DFT results

When CH3 adsorbate on non-crystalline SiO2 with an areal density of 4.1 OH groups per nm² (undissociated, 0.69 molecules/nm²) is calculated with r²SCAN+rVV10 (remark: this method missed its lab check; one small patch, and a learned potential made the glass; the surface is metastable, as it has a lower form), the energy of adsorption, negative when adsorption is favorable is -0.13 eV.